Compound & Space group & Case & Method & Remark & Result & measured \\
\hline
CuGaAl & R-3m & - & PET-OMat-S (machine-learned potential) & - & G$_{VRH}$ 28.19 GPa; Young's modulus (Voigt–Reuss–Hill average) 76.10 GPa; elastic tensor component C$_{11}$ 131.7 GPa; elastic tensor component C$_{12}$ 63.83 GPa; elastic tensor component C$_{13}$ 59.53 GPa; elastic tensor component C$_{33}$ 130.6 GPa & - \\
ordered CsGeCl$_{1.5}$Br$_{1.5}$ & #8 & - & PET-OMat-S (machine-learned potential) & - & G$_{VRH}$ 4.91 GPa; Young's modulus (Voigt–Reuss–Hill average) 12.31 GPa; ν$_{VRH}$ 0.253; polycrystalline longitudinal sound velocity 2.080 km/s; polycrystalline shear wave velocity 1.196 km/s; Debye temperature from elastic constants 119.1 K & - \\
Nb3Mo3RhAl & Pmm2 & - & PET-OMat-S (machine-learned potential) & - & G$_{VRH}$ 90.35 GPa; Young's modulus (Voigt–Reuss–Hill average) 235.6 GPa; ν$_{VRH}$ 0.303; polycrystalline longitudinal sound velocity 6.026 km/s; polycrystalline shear wave velocity 3.201 km/s; Debye temperature from elastic constants 419.2 K & - \\
rock salt PbSe & - & - & rev-vdW-DF2 & - & G$_{VRH}$ 28.70 GPa; Young's modulus (Voigt–Reuss–Hill average) 72.33 GPa; elastic tensor component C$_{11}$ 129.8 GPa; elastic tensor component C$_{12}$ 10.50 GPa; elastic tensor component C$_{44}$ 16.73 GPa & shear modulus 25.4 GPa, Young's modulus 64.8 GPa, C11 124 GPa (cubic), C12 19.7 GPa (rock salt, 77.4 K), C44 15.91 GPa (298 K) \\
alpha-SnSe & Pnma & - & rev-vdW-DF2 & - & G$_{VRH}$ 18.35 GPa; Young's modulus (Voigt–Reuss–Hill average) 45.63 GPa; ν$_{VRH}$ 0.243 & shear modulus 16 GPa (α), Young's modulus 39 GPa (α), Poisson's ratio 0.22 (α) \\
CsRbSnBr$_{6}$ & #216 & at the lattice parameters of CsRbSnI$_{6}$ & optB88-vdW & - & G$_{VRH}$ 2.74 GPa; Young's modulus (Voigt–Reuss–Hill average) 6.17 GPa; elastic tensor component C$_{11}$ 6.24 GPa; elastic tensor component C$_{12}$ 0.98 GPa; elastic tensor component C$_{44}$ 2.82 GPa & - \\
ZnTi & #221 & at the lattice parameters of ZnLi & PET-MAD-S 1.6 (machine-learned potential) & - & G$_{VRH}$ 35.47 GPa; Young's modulus (Voigt–Reuss–Hill average) 98.04 GPa; elastic tensor component C$_{11}$ 150.0 GPa; elastic tensor component C$_{12}$ 132.9 GPa; elastic tensor component C$_{44}$ 81.72 GPa; ν$_{VRH}$ 0.382 & - \\
ordered Hf$_{0.5}$Ti$_{0.5}$S$_{2}$ & #11 & - & MACE-MPA-0 (machine-learned potential) & - & G$_{VRH}$ 33.27 GPa; Young's modulus (Voigt–Reuss–Hill average) 86.76 GPa; ν$_{VRH}$ 0.304; polycrystalline longitudinal sound velocity 4.796 km/s; polycrystalline shear wave velocity 2.545 km/s; Debye temperature from elastic constants 316.8 K & - \\
ordered Ta$_{0.5}$Nb$_{0.5}$Bi & #5 & - & PET-OMat-S+D3(BJ) (machine-learned potential) & - & G$_{VRH}$ 41.08 GPa; Young's modulus (Voigt–Reuss–Hill average) 111.2 GPa; ν$_{VRH}$ 0.354; polycrystalline longitudinal sound velocity 3.771 km/s; polycrystalline shear wave velocity 1.793 km/s; Debye temperature from elastic constants 212.8 K & - \\
In$_{3}$P$_{2}$As & #44 & - & GFN1-xTB (tight binding) & - & G$_{VRH}$ 21.43 GPa; Young's modulus (Voigt–Reuss–Hill average) 57.69 GPa; ν$_{VRH}$ 0.346; Vickers hardness (empirical model) 3.237 GPa; polycrystalline longitudinal sound velocity 4.293 km/s; polycrystalline shear wave velocity 2.085 km/s & - \\
Ga3ScO6 & R32 & - & MACE-MPA-0+D3(BJ) (machine-learned potential) & - & G$_{VRH}$ 79.39 GPa; Young's modulus (Voigt–Reuss–Hill average) 209.5 GPa; highest Γ-point phonon frequency of the simulation cell 666.9 1/cm; energy measured from that of the R3 ordering with an unlike-pair fraction of 50% -2.108 meV/atom; ν$_{VRH}$ 0.319; polycrystalline longitudinal sound velocity 7.277 km/s & - \\
SnTiO$_{3}$ & #221 & at the lattice parameters of SnZrO$_{3}$ & PBEsol & - & G$_{VRH}$ 51.20 GPa; Young's modulus (Voigt–Reuss–Hill average) 127.2 GPa; elastic tensor component C$_{11}$ 124.1 GPa; elastic tensor component C$_{12}$ 61.07 GPa; elastic tensor component C$_{44}$ 70.90 GPa & - \\
ScLiSn & #216 & - & PET-MAD-S 1.6 (machine-learned potential) & - & G$_{VRH}$ 27.25 GPa; Young's modulus (Voigt–Reuss–Hill average) 69.71 GPa; elastic tensor component C$_{11}$ 77.93 GPa; elastic tensor component C$_{12}$ 39.95 GPa; elastic tensor component C$_{44}$ 34.71 GPa; ν$_{VRH}$ 0.279 & - \\
SnGeC14 & Imm2 & - & PET-MAD-S 1.6 (machine-learned potential) & - & G$_{VRH}$ 139.3 GPa; Young's modulus (Voigt–Reuss–Hill average) 358.4 GPa & - \\
Ga$_{6}$AlSb$_{7}$ & #160 & - & PET-OMat-S (machine-learned potential) & - & G$_{VRH}$ 29.95 GPa; Young's modulus (Voigt–Reuss–Hill average) 73.89 GPa; elastic tensor component C$_{11}$ 91.03 GPa; elastic tensor component C$_{12}$ 26.54 GPa; elastic tensor component C$_{13}$ 21.06 GPa; elastic tensor component C$_{33}$ 96.48 GPa & - \\
rock salt ScN & - & - & LDA & - & G$_{VRH}$ 171.4 GPa; Young's modulus (Voigt–Reuss–Hill average) 408.0 GPa; elastic tensor component C$_{11}$ 442.4 GPa; elastic tensor component C$_{12}$ 107.8 GPa; elastic tensor component C$_{44}$ 174.2 GPa; ν$_{VRH}$ 0.190 & - \\
ordered W$_{0.5}$Mo$_{0.5}$SSe & #187 & - & optB88-vdW & - & G$_{VRH}$ 34.31 GPa; Young's modulus (Voigt–Reuss–Hill average) 84.42 GPa; elastic tensor component C$_{11}$ 197.3 GPa; elastic tensor component C$_{12}$ 47.45 GPa; elastic tensor component C$_{13}$ 11.36 GPa & - \\
ordered Sn$_{0.5}$Ge$_{0.5}$Bi$_{2}$S$_{4}$ & #12 & - & LDA & - & G$_{VRH}$ 32.06 GPa; Young's modulus (Voigt–Reuss–Hill average) 79.08 GPa; ν$_{VRH}$ 0.233 & - \\
antiperovskite Yb$_{3}$SnO & #221 & - & MACE-MPA-0 (machine-learned potential) & - & G$_{VRH}$ 54.68 GPa; Young's modulus (Voigt–Reuss–Hill average) 129.6 GPa; elastic tensor component C$_{11}$ 130.8 GPa; elastic tensor component C$_{12}$ 37.40 GPa; elastic tensor component C$_{44}$ 60.77 GPa; ν$_{VRH}$ 0.185 & - \\
ordered In$_{0.5}$Ga$_{0.5}$P$_{0.75}$Sb$_{0.25}$ & #8 & - & PET-OMat-S (machine-learned potential) & - & G$_{VRH}$ 30.63 GPa; Young's modulus (Voigt–Reuss–Hill average) 77.76 GPa & - \\
ordered CuIn$_{0.75}$Al$_{0.25}$O$_{2}$ & #12 & - & SevenNet-l3i5 (machine-learned potential) & - & G$_{VRH}$ 41.27 GPa; Young's modulus (Voigt–Reuss–Hill average) 112.1 GPa; ν$_{VRH}$ 0.358; polycrystalline longitudinal sound velocity 5.604 km/s; polycrystalline shear wave velocity 2.638 km/s; Debye temperature from elastic constants 374.1 K & - \\
Zr$_{5}$Al$_{2}$C$_{3}$ & #166 & - & SevenNet-l3i5 (machine-learned potential) & - & G$_{VRH}$ 73.25 GPa; Young's modulus (Voigt–Reuss–Hill average) 184.9 GPa; elastic tensor component C$_{11}$ 237.3 GPa; elastic tensor component C$_{12}$ 86.10 GPa; elastic tensor component C$_{13}$ 81.03 GPa; elastic tensor component C$_{33}$ 198.3 GPa & - \\
CoNi3SiPb3 & Pm & - & MACE-MPA-0 (machine-learned potential) & doubtful: it relaxed to a cell whose proportions differ from the given one's by over 8% & G$_{VRH}$ 16.54 GPa; Young's modulus (Voigt–Reuss–Hill average) 46.26 GPa; ν$_{VRH}$ 0.398; polycrystalline longitudinal sound velocity 3.097 km/s; polycrystalline shear wave velocity 1.273 km/s; Debye temperature from elastic constants 163.7 K & - \\
Zn$_{3}$MnO$_{4}$ & #221 & - & rigid-ion Morse (force field) & - & G$_{VRH}$ 100.4 GPa; Young's modulus (Voigt–Reuss–Hill average) 251.3 GPa; highest Γ-point phonon frequency of the simulation cell 748.7 1/cm; ν$_{VRH}$ 0.251; polycrystalline longitudinal sound velocity 6.631 km/s; polycrystalline shear wave velocity 3.824 km/s & - \\